Simulation summary

[r2SCAN] La3Al2O7(103) (I4/mmm, tetragonal): WF = 2.08 eV
[r2SCAN] W2P(10-1) (P2_1/m, monoclinic): WF = 4.69 eV